{"compound": "Nb2WMo", "space_group": "P4/mmm", "system": "neutral Nb vacancy, 32-atom cell", "method": "HSE06", "density of states within about 0.4 eV of the Fermi level [states/eV per atom]": 0.613}
{"compound": "NbSe₂IBr", "space_group": "P1̄", "system": "2D slab, 1-layer slab", "method": "r²SCAN+D3(BJ)", "formation energy [eV/atom]": -0.84}